Computed values

r²SCAN gives Sn2AgZr (P4/nmm, tetragonal) a colour CIELAB (L*) of 80, a colour CIELAB (a*) of 1, a colour CIELAB (b*) of 4 and a colour CIELAB (C*) of 4.
r²SCAN gives Al3Ir2NiTi3 (P-62m, hexagonal) a colour CIELAB (L*) of 78, a colour CIELAB (a*) of 4, a colour CIELAB (b*) of -1 and a colour CIELAB (C*) of 4.
r2SCAN+U gives NiNdO2 (P4/mmm, tetragonal) a colour CIELAB (L*) of 50, a colour CIELAB (a*) of -3, a colour CIELAB (b*) of -6 and a colour CIELAB (C*) of 7.
r²SCAN predicts that Ag7Sb (Fm-3m, cubic) has a colour CIELAB (L*) of 90, a colour CIELAB (a*) of 1, a colour CIELAB (b*) of 7 and a colour CIELAB (C*) of 7.
r²SCAN gives Sn2RuZr6 (P-62m, hexagonal) a colour CIELAB (L*) of 76, a colour CIELAB (a*) of 5, a colour CIELAB (b*) of 1 and a colour CIELAB (C*) of 5.
r²SCAN predicts that Al3GaAg4 (C2/m, monoclinic) has a colour CIELAB (L*) of 89, a colour CIELAB (a*) of 1, a colour CIELAB (b*) of 1 and a colour CIELAB (C*) of 1.
r²SCAN gives Cu6YO8Cl (Fm-3m, cubic) a colour CIELAB (L*) of 57, a colour CIELAB (a*) of 0.00, a colour CIELAB (b*) of -2 and a colour CIELAB (C*) of 2.
r²SCAN gives GaRu2Sc (Fm-3m, cubic) a colour CIELAB (L*) of 66, a colour CIELAB (a*) of -12, a colour CIELAB (b*) of 3 and a colour CIELAB (C*) of 12.
r2SCAN+rVV10 gives WTaS4 (Cmm2, orthorhombic) a colour CIELAB (L*) of 62, a colour CIELAB (a*) of -3, a colour CIELAB (b*) of -6 and a colour CIELAB (C*) of 7.
r²SCAN predicts that BeLaH5 (Imm2, orthorhombic) has a colour CIELAB (L*) of 55, a colour CIELAB (a*) of 0.00, a colour CIELAB (b*) of -2 and a colour CIELAB (C*) of 2.
r²SCAN predicts that AlNi2Sc3 (P4/mmm, tetragonal) has a colour CIELAB (L*) of 72, a colour CIELAB (a*) of 1, a colour CIELAB (b*) of 1 and a colour CIELAB (C*) of 2.
r²SCAN predicts that TaSrTeO6 (P-31c, trigonal) has a colour CIELAB (L*) of 54, a colour CIELAB (a*) of -9, a colour CIELAB (b*) of -6 and a colour CIELAB (C*) of 11.